{"compound": "amorphous Al2O3 with 7.2 OH per nm²", "system": "reaction O-H* + MoCl5 → O-MoCl4* + HCl at a full inhibitor layer of ethanethiol (bound by EtSH + OH* → C2H5S* + H2O; 4.5 per nm²), 1.11 nm² cell, gas at 10 Pa", "method": "transition-state theory on rev-vdW-DF2//r2SCAN+rVV10", "remark": "not checked against measurements; an unconfirmed saddle; one patch of a glass that a learned potential made; the slab has a lower form; with estimated vibrations", "log10 of the site-normalised net rate (s⁻¹) at 250 °C, parallel reactions not considered": -13.6, "log10 of the site-normalised net rate (s⁻¹) at 400 °C, parallel reactions not considered": -11.1, "log10 of the site-normalised net rate (s⁻¹) at 550 °C, parallel reactions not considered": -9.5}